compound & space group & case & functional & remark & defect formation energy [eV] \\
\hline
InAl7PAs7 & Cm & neutral Al vacancy (site 1 of 5), 32-atom cell, from the pure elements & PET-OMAD-S (machine-learned potential) & - & 3.70 \\
BiGaSr & Pnma & neutral bismuth vacancy defect, 24-atom cell, from the pure elements & DFT (PBEsol) & - & 1.57 \\
Cd₂InO₈Sc₃ & Cm & neutral lithium interstitial, 28-atom cell, from the pure elements & DFT (PBEsol) & - & -0.47 \\
C₂LaRh & P4₁ & neutral rhodium self-interstitial, 32-atom cell, from the pure elements & r2SCAN meta-GGA & - & 1.68 \\
BiInN₂Ti₄ & P6̄m2 & neutral nitrogen vacancy defect, 32-atom cell, from the pure elements & mBEEF & doubtful: it includes the strain energy of another functional's geometry & 4.08 \\
B₆Fe₂U & Immm & neutral iron vacancy defect, 27-atom cell, from the pure elements & DFT-LDA & doubtful: it includes the strain energy of another functional's geometry & 2.75 \\
MgO₇Zn₆ & Imm2 & neutral oxygen vacancy defect (site 3 of 4), 28-atom cell, from the pure elements & r2SCAN+D3(BJ)-ATM & - & 4.17 \\
Co₃Fe₄Ni₂Pt & Amm2 & neutral platinum vacancy defect, 50-atom cell, from the pure elements & DFT (PBEsol) & - & 2.44 \\
Ba₂NbO₆Tl & R3̄ & neutral niobium vacancy defect, 40-atom cell, from the pure elements & HSE06 hybrid DFT & doubtful: it includes the strain energy of another functional's geometry & 19.69 \\
ordered Mg₀.₄Hg₀.₂Zn₀.₄S & Cm & neutral sulfur vacancy defect (next to 3 Mg and 1 Zn), 30-atom cell, from the pure elements & N12 & doubtful: it includes the strain energy of another functional's geometry & 3.93 \\
Al₉Ni₂Sr & P6/mmm & neutral nickel vacancy defect, 24-atom cell, from the pure elements & DFT (PBEsol) & - & 1.95 \\
Cu₉Ga₂Zn & P4/mmm & neutral zinc-on-copper antisite defect (site 3 of 4), 48-atom cell, from the pure elements & r2SCAN meta-GGA & - & 0.12 \\
C₇GeSi₆Sn₂ & R3m & neutral germanium self-interstitial, 48-atom cell, from the pure elements & DFT (PBEsol) & - & 1.47 \\
Al₅As₄GaSb₂ & P2 & neutral gallium-on-arsenic antisite defect (site 1 of 3), 24-atom cell, from the pure elements & r2SCAN+D4 & doubtful & 2.52 \\
CoPtNi6 & P-6m2 & neutral Ni vacancy (site 1 of 2), 24-atom cell, from the pure elements & DFT (PBEsol) & - & 1.47 \\
Sc3PtC & Imma & neutral Pt vacancy, 30-atom cell, from the pure elements & DFT (PBEsol) & - & 2.99 \\
Pt2CuAl6 & Immm & neutral Al-on-Cu antisite, 36-atom cell, from the pure elements & r2SCAN+D3(BJ) & - & 0.76 \\
Ti2ZnAl & P4/mmm & neutral Al-on-Zn antisite, 32-atom cell, from the pure elements & HSE06 hybrid DFT & doubtful: it includes the strain energy of another functional's geometry & -0.60 \\
GaPdRh & I4mm & neutral palladium-on-gallium antisite defect, 27-atom cell, from the pure elements & PET-MAD-S 1.6 (machine-learned potential) & - & 1.84 \\
Co₆Si₄Zr & P6̄m2 & neutral hydrogen interstitial, 33-atom cell, from the pure elements & DFT-LDA & doubtful: it includes the strain energy of another functional's geometry & 0.03 \\
ordered In₀.₇₅Ga₀.₂₅As & R3m & neutral fluorine interstitial, 48-atom cell, from the pure elements & r2SCAN+SOC & doubtful: it includes the strain energy of another functional's geometry & -2.37 \\
CsK₂O₂Rh & I4/mmm & neutral potassium-on-cesium antisite defect, 30-atom cell, from the pure elements & DFT (PBEsol) & - & 0.12 \\
Ga₅InN₅Sb & P3m1 & neutral nitrogen vacancy defect (site 1 of 5), 36-atom cell, from the pure elements & DFT (PBEsol) & - & 2.35 \\
Al₃AuCa₃Ge₂ & P31m & neutral germanium-on-calcium antisite defect, 27-atom cell, from the pure elements & PET-OMat-S (machine-learned potential) & - & 2.23 \\